Simulation summary

DFT-LDA gives Sc<sub>5</sub>GeSe<sub>3</sub>S<sub>2</sub> (Cm) (remark: doubtful: it includes the strain energy of another functional's geometry) an energy of mixing from Sc5GeSe5 and Sc5GeS5 in the C2/m structure of 6.117 meV/atom. SG4 gives Sc<sub>5</sub>GeSe<sub>2</sub>S<sub>3</sub> (C2/m) (remark: doubtful: it includes the strain energy of another functional's geometry) an energy of mixing from Sc5GeSe5 and Sc5GeS5 in the C2/m structure of 12.15 meV/atom.